With GW (G0W0@HSE06), we obtain for hexagonal SrNiO3 (9 GPa) a reflectance at 589 nm of 17.21 %, a refractive index at 589 nm of 2.418, an optical extinction coefficient at a wavelength of 589 nm of 0.000, a refractive index at 193 nm of 1.316 and an optical extinction coefficient at a wavelength of 193 nm of 1.513.

Calculations on AuCu2Li (I-4m2) with N12-SX yield a DOS within ~0.2 eV of E_F of 0.205 states/eV per atom and a mean Fermi velocity ⟨v_F⟩ of 12.16 10⁵ m/s.

Calculations on orthorhombic hafnium tantalum vanadium oxide (HfTa2VO8) (C222, orthorhombic) with HSE06 yield a magnetic moment per atom of 0.25 Bohr magnetons per atom.

Calculations on tetragonal mercury zinc selenide (HgZn3Se4) (P-4m2, tetragonal) with PBEsol yield a formation enthalpy of -0.54 eV/atom.